When Sc4C2SbAs (P-6m2, #187) (-0.5% equibiaxial strain in (11-20)) is calculated with PET-MAD-S 1.6 (machine-learned potential), the E_strain is 0.394 meV/atom and the average of the two in-plane principal stresses (tension taken as positive) is -0.799 GPa.

We ran GGA-PBEsol on a sheet of Bi2O2ClBr (-2% biaxial strain in its plane) and found that its E_strain is 8.786 meV/atom and its mean in-plane stress (σxx + σyy)/2 (negative in compression) is -2.860 N/m.